HfN (P63/mmc) by r²SCAN → density of states within about 0.2 eV of the Fermi level 0.252 states/eV per atom
AlWO4 (Cmmm) by optB86b-vdW → density of states within about 0.2 eV of the Fermi level 0.207 states/eV per atom